Computed values

At the r²SCAN+U level, Sr6MnIn(BO3)6 (space group P-1) (evaluated at temperature T = 600 K) shows a lattice thermal conductivity within one 100 nm grain (a) of 1.3 W/(m K), a lattice thermal conductivity within one 100 nm grain (b) of 1.3 W/(m K) and a lattice thermal conductivity within one 100 nm grain (c) of 1.2 W/(m K).

According to r²SCAN + SOC, holes in Zr3O3N2 (space group Cm) has a Seebeck coefficient at 600 K (doping 1e+18 per cm³) of 737 μV/K, a Seebeck coefficient at 600 K (doping 1e+19 per cm³) of 539 μV/K, a Seebeck coefficient at 600 K (doping 1e+20 per cm³) of 340 μV/K and a Seebeck coefficient at 600 K (doping 1e+21 per cm³) of 140 μV/K.